{"compound": "a-Hf0.6Y0.34Nb0.06Ox", "method": "r2SCAN meta-GGA", "remark": "a learned potential made the glass", "DC dielectric constant": 20.9}
{"compound": "a-BCNH (atomic ratio B:C:N:H = 25:12:21:42, 1.959 g/cc)", "method": "r2SCAN meta-GGA", "remark": "a learned potential made the glass", "DC dielectric constant": 5.41}
{"compound": "a-Si0.52K0.3B0.1P0.08Ox", "method": "r²SCAN with HSE06's shift", "remark": "a learned potential made the glass", "computed optical band gap (Tauc) [eV]": 6.58, "refractive index n at λ = 633 nm": 1.478}
{"compound": "amorphous Ge10As5Se45Te40", "method": "r²SCAN with HSE06's shift", "remark": "a learned potential made the glass; this method failed a lab check: Tauc gap, between like materials", "computed optical band gap (Tauc) [eV]": 0.988}
{"compound": "amorphous Sn51Si29W20 oxide", "method": "r²SCAN with HSE06's shift", "remark": "a learned potential made the glass", "computed optical band gap (Tauc) [eV]": 3.89, "refractive index n at λ = 633 nm": 1.857}
{"compound": "amorphous Zn61Ge30Sn9 oxide", "method": "r²SCAN with HSE06's shift", "remark": "a learned potential made the glass", "refractive index n at λ = 633 nm": 1.928}
{"compound": "a-Zn0.64Ge0.3Sn0.06Ox", "method": "r²SCAN with HSE06's shift", "remark": "a learned potential made the glass", "refractive index n at λ = 633 nm": 1.934}
{"compound": "a-SiTiOx (Si:Ti = 91:9)", "method": "a learned potential", "density (d) [g/cc]": 2.226, "total atomic number density [atoms/nm³]": 65.00, "mean cation coordination number": 4.019}
{"compound": "amorphous Ge50Sn14Sb5S31", "method": "r²SCAN with HSE06's shift", "remark": "a learned potential made the glass", "refractive index n at λ = 1550 nm": 4.353}
{"compound": "a-Si0.52La0.35Zr0.13Ox", "method": "r²SCAN with HSE06's shift", "remark": "a learned potential made the glass", "computed optical band gap (Tauc) [eV]": 6.02, "refractive index n at λ = 633 nm": 1.812}
{"compound": "H44C29Si17O10 glass (density 2.329 g/cm³)", "method": "r²SCAN with HSE06's shift", "remark": "a learned potential made the glass; this method failed a lab check: refractive index", "refractive index n at λ = 633 nm": 2.014}
{"compound": "amorphous silicon-tellurium-selenium (30 at.% Si, 50 at.% Te and 20 at.% Se)", "method": "r2SCAN meta-GGA", "remark": "a learned potential made the glass", "DC dielectric constant": 9.98}
{"compound": "a-As0.38S0.33Se0.29", "method": "r²SCAN+rVV10", "remark": "a learned potential made the glass", "mass per unit volume [g/cc]": 3.693, "modulus of elasticity in tension [GPa]": 14.2, "mean coordination": 2.38, "average bond length [Å]": 2.346, "energy of formation from the elements [eV atom⁻¹]": -0.0474}
{"compound": "a-Te0.5Ge0.26Se0.24", "method": "r2SCAN meta-GGA", "remark": "a learned potential made the glass", "DC dielectric constant": 18.8}
{"compound": "amorphous silicon aluminum calcium oxynitride (Si0.46Al0.3Ca0.24O0.98N0.42)", "method": "r2SCAN meta-GGA", "remark": "a learned potential made the glass", "DC dielectric constant": 8.79}
{"compound": "a-S0.5Se0.41As0.09", "method": "r²SCAN with HSE06's shift", "remark": "a learned potential made the glass", "refractive index n at λ = 1550 nm": 2.301}
{"compound": "a-La0.75Zr0.25Ox", "method": "r²SCAN with HSE06's shift", "remark": "a learned potential made the glass", "computed optical band gap (Tauc) [eV]": 5.08, "refractive index n at λ = 633 nm": 2.094}
{"compound": "Ti0.69Ta0.17Mo0.08W0.06 metallic glass", "method": "r2SCAN meta-GGA", "remark": "a learned potential made the glass", "mass per unit volume [g/cc]": 7.936, "mean coordination": 12.4, "average bond length [Å]": 2.913, "energy of formation from the elements [eV atom⁻¹]": 0.137}
{"compound": "a-Al0.5Si0.18Y0.18Ta0.14Ox", "method": "HSE06 hybrid DFT", "remark": "a learned potential made the glass", "computed E_g including tail states [eV]": 5.29}
{"compound": "a-Zr0.5Ti0.33W0.17Ox", "method": "r²SCAN+rVV10", "remark": "a learned potential made the glass", "mass per unit volume [g/cc]": 5.339, "modulus of elasticity in tension [GPa]": 109, "mean cation coordination number": 6.05, "average bond length [Å]": 2.030, "energy of formation from the elements [eV atom⁻¹]": -3.23}
{"compound": "a-Bi0.66Al0.09Te0.25Ox", "method": "r²SCAN with HSE06's shift", "remark": "a learned potential made the glass", "computed optical band gap (Tauc) [eV]": 3.31, "refractive index n at λ = 633 nm": 2.281}
{"compound": "amorphous germanium-silicon-tellurium-selenium (20 at.% Ge, 10 at.% Si, 30 at.% Te and 40 at.% Se)", "method": "r²SCAN with HSE06's shift", "remark": "a learned potential made the glass; this method failed a lab check: Tauc gap, between like materials", "computed optical band gap (Tauc) [eV]": 1.08}
{"compound": "amorphous H50C30O10Si10 at 1.968 g/cm³", "method": "r²SCAN with HSE06's shift", "remark": "a learned potential made the glass; this method failed a lab check: refractive index", "refractive index n at λ = 633 nm": 1.815}
{"compound": "amorphous silicon-carbon-nitrogen (12 at.% Si, 72 at.% C and 16 at.% N, 2.751 g/cc)", "method": "r²SCAN+rVV10", "remark": "a learned potential made the glass", "modulus of elasticity in tension [GPa]": 330, "mean coordination": 3.27, "average bond length [Å]": 1.544, "energy of formation from the elements [eV atom⁻¹]": 0.249, "p [GPa]": 5.5}